1. hexagonal BaSrPt4Sn2 (P-6m2): r2SCAN meta-GGA absorptive part of the interband relative permittivity at 0.5 eV 32, absorptive part of the interband relative permittivity at 0.75 eV 15, absorptive part of the interband relative permittivity at 1 eV 6.9, absorptive part of the interband relative permittivity at 1.25 eV 4.7, absorptive part of the interband relative permittivity at 1.5 eV 5.3, absorptive part of the interband relative permittivity at 2 eV 8.3
2. Ba2CaMg (P4/mmm): r2SCAN meta-GGA mean atomic volume 48 Å3/atom
3. La3CoSn (P-1): r2SCAN meta-GGA DOS at EF with SOC 0.81 per eV per atom
4. monoclinic NbVO4 (C2): HSE06 hybrid DFT calculated Eg^dir 1.12 eV
5. orthorhombic Pd2CuIn (Pmmn): r2SCAN meta-GGA ⟨ε2^inter⟩ (800–2500 nm) 13
6. orthorhombic ZrMnAl (Amm2): r2SCAN meta-GGA heat of formation -0.4 eV/atom
7. triclinic C2H9B3Cl2N4 (P-1): r2SCAN+rVV10 2p orbital population per C atom (occupied states) 3.2, mean energy of the filled carbon 2p states measured from the valence band edge -5.31 eV, 1s orbital population per H atom (occupied states) 0.6, mean energy of the filled hydrogen 1s states measured from the valence band edge -5.86 eV, 2p orbital population per B atom (occupied states) 1.4, mean energy of the filled boron 2p states measured from the valence band edge -5.12 eV
8. Zr2Ir4GaSi3 (P-4m2): r2SCAN meta-GGA heat of formation -0.9 eV/atom
9. monoclinic MgMnAu6 (C2/m): r2SCAN meta-GGA Mn-projected spin moment magnitude from a calculation with spin-orbit coupling 4.33 μ_B
10. apatite-type Sr5V3O12Br: r2SCAN meta-GGA avg. Bader vol. (Sr) 17.2 Å^3, avg. Bader vol. (V) 7.5 Å^3, avg. Bader vol. (O) 16.3 Å^3, avg. Bader vol. (Br) 33.1 Å^3
11. rhombohedral La2Ge2Te (R-3m): r2SCAN+rVV10 La 5d partial density of states at the Fermi level per eV per La atom 0.54, La 4f partial density of states at the Fermi level per eV per La atom 0.12, Ge 4s partial density of states at the Fermi level per eV per Ge atom 0.037, Ge 4p partial density of states at the Fermi level per eV per Ge atom 0.25, Te 5s partial density of states at the Fermi level per eV per Te atom 0.007, Te 5p partial density of states at the Fermi level per eV per Te atom 0.074
12. Nb3CP (Cmcm): r2SCAN meta-GGA C44 98.3 GPa, C55 147 GPa, C66 147 GPa